Calculated properties

crystal & symmetry & system & functional & remark & result \\
\hline
As$_2$Au$_2$Sr & I4/mmm, tetragonal & - & HSE12s & - & N(E) within ~0.2 eV of E$_F$ 0.300 states/eV per atom \\
La$_2$PdRu & Amm2, orthorhombic & - & HISS & - & N(E) within ~0.2 eV of E$_F$ 0.375 states/eV per atom; mean Fermi speed 4.597 10⁵ m/s \\
Sb3AlAs4 & P3m1 & on the lattice of In3AlAs4 & DFT-HSE06 & - & N(E) within ~0.2 eV of E$_F$ 0.297 states/eV per atom \\
Pd2Ag2Al & I4/mmm & +4.5% shear strain between [100] and [001] & DFT-PBEsol & - & N(E) within ~0.2 eV of E$_F$ 0.273 states/eV per atom; E(ε) − E(0) 6.635 meV per atom; shear stress τ 3.186 GPa \\
CRuZr & P-62m, hexagonal & - & LAK & - & N(E) within ~0.2 eV of E$_F$ 0.491 states/eV per atom \\
HfPdSi$_2$Zn & I-4m2, tetragonal & - & WC & - & N(E) within ~0.2 eV of E$_F$ 0.280 states/eV per atom \\
Pt3Pd & Pm-3m & on the lattice of Pt3Ag & DFT-r2SCAN & - & N(E) within ~0.2 eV of E$_F$ 1.809 states/eV per atom; direction-averaged ω$_p$ 7.397 eV; directionally averaged resistivity–mean free path product 4.532 10⁻¹⁶ Ω m² \\
CSi$_3$ & Imm2, orthorhombic & -4.5% biaxial (001) strain at constant perpendicular cell length & vdW-DF3-opt2 & - & N(E) within ~0.2 eV of E$_F$ 0.215 states/eV per atom; E(ε) − E(0) 50.25 meV per atom; mean in-plane stress σ$_∥$ (positive = tensile) -12.56 GPa \\
TiV2MoSe6 & R3 & - & revTPSS & doubtful & N(E) within ~0.2 eV of E$_F$ 0.570 states/eV per atom; spin polarization around the Fermi energy 59.88 %; largest atomic spin magnetic moment 1.922 μB \\
hcp Fe & P63/mmc & +0.75% biaxial strain in the (11-20) plane & r2SCAN+rVV10 & - & N(E) within ~0.2 eV of E$_F$ 1.183 states/eV per atom; mean Fermi speed 3.777 10⁵ m/s; E(ε) − E(0) 2.369 meV per atom; mean in-plane stress σ$_∥$ (positive = tensile) 5.008 GPa \\
CuPt & P4/mmm, tetragonal & - & DFT-r2SCAN & - & N(E) within ~0.2 eV of E$_F$ 0.934 states/eV per atom; mean Fermi speed 3.988 10⁵ m/s \\
Fe$_2$MnNi & I4/mmm, tetragonal & (001) plane strained biaxially by +1% & DFT-r2SCAN & doubtful: it relaxed to a cell whose proportions differ from the given one's by over 8% & N(E) within ~0.2 eV of E$_F$ 0.737 states/eV per atom; mean Fermi speed 3.731 10⁵ m/s; spin polarization around the Fermi energy -56.70 %; largest atomic spin magnetic moment 3.553 μB; E(ε) − E(0) 1.809 meV per atom; mean in-plane stress σ$_∥$ (positive = tensile) 2.378 GPa \\